Computed values

InP (F-43m) with Y on 3.12% of the In sites (6.1×10²⁰ cm⁻³) (periodic array of neutral dopants, at the undoped r2SCAN+rVV10 lattice, no spin-orbit coupling) was studied in LAK on r2SCAN geometries (remark: the same calculation in HSE06 missed its lab check), where its theoretical ΔE_g on doping (host-like band edges) equals 0.106 eV.
a ferroelectric Pca2_1 HfO2(001) film sandwiched between N-terminated ZrN(111) electrodes under short-circuit conditions (NaCl-type ZrN strained onto a film of 8 cation planes, sharp-interface monodomain model, polarization relative to the cubic CaF₂-type structure) was studied in TASK on r2SCAN+rVV10 geometries (remark: the same calculation in HSE06 missed its lab check; the electrode is strained by up to 6.9%; an electrode reconstructed), where its hole Schottky barrier height with polarization pointing toward the interface equals 1.33 eV.
A Si atom (in C4H10NSi; bonded to N, and to 3 Rh of the surface) of reacted SiH3(NEt2) (split into C4H10NSi (on Rh) and 3 × H (on Rh)) on bare Rh(111) (coverage 1.01 per nm²) was studied in r2SCAN+rVV10 (remark: other products may be lower), where its bonded Si–N distance equals 1.69 Å, its distance from Si to the nearest surface Rh atom equals 2.27 Å, its length of the longest bond from silicon to surface rhodium equals 2.29 Å and its vertical position with respect to the top non-H surface atom prior to adsorption equals 1.7 Å.
Pt on Y's site in YAl3N4 (Cm) (an ordered alloy, with the pure elements as reservoirs) was studied in r2SCAN with HSE06 band edges (remark: not checked against measurements), where its defect formation energy at mid-gap equals 5.41 eV and its equilibrium charge state for a mid-gap Fermi level equals 0.00 e.
the reaction [TiO(OH)4]²⁻ + C6H5NO2 ⇌ [TiO(C6H4NO2)(OH)3]²⁻ + H2O in aqueous solution (ligand, in any protonation state: picolinate) was studied in ωB97M-V/SMD//B3LYP-D4 with 12 explicit outer waters (remark: not checked against measurements, and ωB97M-V/SMD's mean absolute error on binding constants is 2.5 log units), where its log K_eq at 25 °C equals 6.4 and its standard reaction free energy ΔG° at 25 °C equals -36.8 kJ/mol.
Within PBE0-D3(BJ)//ωB97X-D3(BJ), the gas-phase dissociative ionization e⁻ + VO(OEt)3 → V(OEt)3⁺ + O + 2 e⁻ (remark: not checked against measurements) is found to have a thermodynamic threshold (T = 0 K) of 12.31 eV.
amorphous La2O3 with one added Ca atom (+2 charge state, average over supercells) was studied in DD-PBE0 on r2SCAN geometries (remark: not checked against measurements; a learned potential made the glass; a lower path may be missing), where its migration barrier over 10 Å from the lowest-energy site equals 4.47 eV.
Within rev-vdW-DF2, Cu(CH3N(CH3)CH2C(CH3)O) adsorbed on Al/Cu-terminated θ-CuAl2(101) is found to have a shortest Cu–Al bond length between adsorbate and surface of 2.42 Å, a nearest-neighbor distance from adsorbate Cu to surface Cu of 2.56 Å, a shortest C–Al bond length between adsorbate and surface of 2.06 Å, a shortest O–Al bond length between adsorbate and surface of 1.85 Å, a shortest O–Cu bond length between adsorbate and surface of 2.19 Å and a d_C–C of the adsorbed species of 1.53 Å.
Within HSE06 on r2SCAN geometries, a metal with a share of the trapped electrons at an O vacancy holding one H (charge -1; with two electrons trapped on metals) in amorphous InGaZnO4 of low density (4.75 g/cm³) (remark: such values missed their lab check, which had only other elements; a learned potential made the glass; most sites may ionize in a larger cell; some sites aren't minima in HSE06; some sites include a lasting rearrangement of the glass; most sites are probably less stable than at charge +1) is found to have a mean abs(C_Q) of ¹¹⁵In over 30 sites where the atom is In of 296 MHz, an unsigned quadrupolar coupling C_Q of the ¹¹⁵In nucleus, lowest value among 30 sites where the species is In of 119 MHz, a ¹¹⁵In nuclear quadrupole coupling constant C_Q (absolute value, maximum over 30 indium sites) of 464 MHz, a ¹¹⁵In NQCC (C_Q) magnitude scatter (1σ, N = 30 In sites) of 96 MHz and a ¹¹⁵In C_Q magnitude (mean of the 10 sites with 3 O neighbors) of 339 MHz.
Within RPBE//rev-vdW-DF2, fluorine adatom on Si-terminated WSi2(112) (tetragonal) bearing 12.1 preadsorbed fluorine atoms per square nanometre (in-plane cell area 1.24 nm²) (remark: the same calculation in rev-vdW-DF2 missed its lab check on clean surfaces; the surface itself rearranges; the layer has a lower arrangement that the search missed; the search may have missed a lower arrangement of the layer; may include a further rebuilding of the surface) is found to have an adsorption energy E_ads (negative = bound) of -4.18 eV and a change in adsorption energy relative to the clean surface (positive = weaker binding) of 1.08 eV.
Within r2SCAN-D4//ωB97X-D3(BJ), the gas-phase dissociative ionization e⁻ + BMe2(NiPr2) → BMe2⁺ + NiPr2 + 2 e⁻ (remark: not checked against measurements) is found to have a thermodynamic threshold (T = 0 K) of 10.79 eV.
the reaction CH3CH2I* → C2H5* + I* on Ir(111) precovered with 3.1 acac per nm² (1.61 nm² cell, acac: acetylacetonate) was studied in optB88-vdW//rev-vdW-DF2 (remark: the same calculation in rev-vdW-DF2 missed its lab check on clean surfaces' barriers; the layer has a lower arrangement that the search missed; the layer rearranges into a higher form than its reference, and a lower one may exist; the search may have missed a lower arrangement of the layer; further bonds break past the saddle), where its forward barrier E_a,fwd, referenced to the adsorbed reactant equals 1.14 eV and its transition-state energy referenced to the vapour-phase reactant equals 0.64 eV.
Within PBEsol ΔSCF on r2SCAN+rVV10 geometries, an I atom (in H2ISi; bonded to Si, and to Ti of the surface) of reacted SiH2I2 (split into H2ISi (on O and Ti) and I (on Ti)) on bare anatase TiO2(101) (coverage 0.86 per nm²) (remark: its lab check passed, but had no case like this; other products may be lower) is found to have an I 3d5/2 core ionization energy (relative to the vacuum level of the surface with no adsorbate, calibrated using one experimental peak) of 625.61 eV.
Within DD-PBE0 on HSE06 geometries, the point defect Cd_Ge in Ge (at the measured lattice, charge -1, spin 1/2, about Cs symmetry, nucleus: Ge with 4 Ge at 2.43 to 2.46 Å, 6.28 Å from the atom with the most spin) (remark: probably depends on the cell's size; sensitive to the k-mesh; the isotropic part lacks core polarization) is found to have an isotropic ⁷³Ge hyperfine constant of -1.41 MHz and a uniaxial part (A∥ − A_iso)/2 of the Ge-73 hyperfine tensor of -0.90 MHz.
Within LAK ΔSCF on r2SCAN geometries, an O atom (neighbours Ga at 1.89 Å (which has 5 O), Ga at 1.96 Å (5 O), In at 2.33 Å (5 O), In at 2.64 Å (6 O); 2.73 Å from the defect) at interstitial H (charge -1; as H on metal; nearest metals In at 1.9 Å, In at 2.2 Å, In at 2.7 Å, In at 2.8 Å and Ga at 2.9 Å) in amorphous mixed oxide of indium, gallium and zinc in the atomic proportions 3:2:1 (remark: not checked against measurements; a learned potential made the glass; usually not the lowest form at this charge; without the cell's charged background, about 0.2 eV higher per unit of positive charge) is found to have a core-electron binding energy shift ΔCEBE of O 1s from the O mean in the defect-free film of -0.20 eV.
Within r2SCAN with HSE06 band edges, the point defect Sn_C in orthorhombic Si2CN4 (Aea2) (μ_Sn = 0 eV and μ_C = 0 eV, referenced to the elements) (remark: the host itself is unstable; the chemical potentials are unsure; not converged with the cell's size; not checked against measurements) is found to have a formation energy in the +2 charge state with the Fermi level at the valence band maximum of 2.90 eV, a formation energy in the 0 charge state with the Fermi level at the valence band maximum of 4.31 eV, a formation energy in the -1 charge state with the Fermi level at the valence band maximum of 7.08 eV, a formation energy in the -2 charge state with the Fermi level at the valence band maximum of 10.60 eV and a defect formation energy at mid-gap of 4.19 eV.